Simulation summary

reduced-density amorphous InGaZnO₄ (ρ = 5.53 g cm⁻³), Zn atom (bonded to 5 O at 1.95 to 2.30 Å), defect-free, melt-quenched sample 7 by HSE06 on r²SCAN geometries (remark: such values missed their lab check; a learned potential made the glass) => ⁶⁷Zn NQCC (C_Q) 25.0 MHz
amorphous phase of In-Ga-Zn-O with 1:1:4 cation stoichiometry, Zn atom (bonded to 4 O at 1.90 to 2.01 Å), defect-free, melt-quenched sample 4 by r²SCAN with semicore states (remark: such values missed their lab check; a learned potential made the glass) => ⁶⁷Zn NQCC (C_Q) -21.6 MHz